compound	functional	remark	refractive index at 633 nm
melt-quenched amorphous 60In2O3-22.4SiO2-17.6SnO2 (mol%)	r²SCAN with HSE06's shift	a learned potential made the glass	2.037
amorphous Si67N18O10B5 at 2.483 g/cm³	r²SCAN with HSE06's shift	a learned potential made the glass; this method failed a lab check: refractive index	3.483
melt-quenched amorphous 42.9Ga2O3-28.6GeO2-28.6SnO2 (mol%)	r²SCAN with HSE06's shift	a learned potential made the glass	1.916
amorphous In45Ga36Sn19 oxide	r²SCAN with HSE06's shift	a learned potential made the glass	2.043
amorphous Zn53Ge25Si13Sn9 oxide	r²SCAN with HSE06's shift	a learned potential made the glass	1.876
melt-quenched amorphous 62.5SiO2-13.1La2O3-11.9B2O3-12.5GeO2 (mol%)	r²SCAN with HSE06's shift	a learned potential made the glass	1.653
melt-quenched amorphous 29In2O3·46.5SnO2·24.5ZnO	r²SCAN with HSE06's shift	a learned potential made the glass	2.103
amorphous In65Zn27Ga8 oxide	r²SCAN with HSE06's shift	a learned potential made the glass	2.138